DFT results

[r²SCAN] orthorhombic Y₄Ge₂C in Cmce: interband ε2 (0.5 eV) = 24, interband ε2 (0.75 eV) = 19, interband ε2 (1 eV) = 17, interband ε2 (1.25 eV) = 16, interband ε2 (1.5 eV) = 16, interband ε2 (2 eV) = 14
[r²SCAN] orthorhombic YCuIn₄ in Cmcm: interband ε2 (3 eV) = 16, interband ε2 (5 eV) = 5.0
[r²SCAN] orthorhombic Ti₄InBi in Cmmm: interband ε2 (3 eV) = 16, interband ε2 (5 eV) = 10
[r²SCAN] tetragonal Mg₄Pd₅Au₄ in I4/m: interband ε2 (0.5 eV) = 88, interband ε2 (0.75 eV) = 39, interband ε2 (1 eV) = 23, interband ε2 (1.25 eV) = 23, interband ε2 (1.5 eV) = 22, interband ε2 (2 eV) = 14
[r²SCAN] tetragonal Sr₂Pt₃Sn₄Ge in P-4m2: interband ε2 (0.5 eV) = 91, interband ε2 (0.75 eV) = 53, interband ε2 (1 eV) = 35, interband ε2 (1.25 eV) = 31, interband ε2 (1.5 eV) = 26, interband ε2 (2 eV) = 14
[r2SCAN+U] cubic Sr₄Ta₃VO₁₂ in Im-3m: interband ε2 (3 eV) = 0.38, interband ε2 (5 eV) = 1.2
[r²SCAN] tetragonal EuRu₂P₂ in I4/mmm: interband ε2 (3 eV) = 13, interband ε2 (5 eV) = 9.3
[r²SCAN] hexagonal CaLaNi₂Sb₂ in P6₃/mmc: interband ε2 (0.5 eV) = 39, interband ε2 (0.75 eV) = 20, interband ε2 (1 eV) = 21, interband ε2 (1.25 eV) = 14, interband ε2 (1.5 eV) = 11, interband ε2 (2 eV) = 12
[r²SCAN] tetragonal La₂NiCu₃Sn₄ in P-4m2: interband ε2 (3 eV) = 12, interband ε2 (5 eV) = 8.8
[r²SCAN] tetragonal Ca₂RuCu₃Ge₄ in P-4m2: interband ε2 (3 eV) = 9.6, interband ε2 (5 eV) = 8.8
[r²SCAN] rhombohedral YTiP₂ in R-3m: interband ε2 (3 eV) = 12, interband ε2 (5 eV) = 9.4
[r²SCAN] tetragonal Y₅Ir₂Ag in I4/mcm: interband ε2 (0.5 eV) = 60, interband ε2 (0.75 eV) = 52, interband ε2 (1 eV) = 44, interband ε2 (1.25 eV) = 36, interband ε2 (1.5 eV) = 28, interband ε2 (2 eV) = 16